Calculated properties

| crystal | symmetry | method | formation enthalpy [eV per atom] |
|---|---|---|---|
| monoclinic CrV2O6 | #12 | r2SCAN+U | -2.3 |
| Ag3OsI2Br6 | C2/m | r2SCAN+rVV10 | -0.3 |
| monoclinic Tl2BaThS4 | #10 | r2SCAN+rVV10 | -1.6 |
| NaFe3Cl9 | Cc | r2SCAN+U+rVV10 | -1.2 |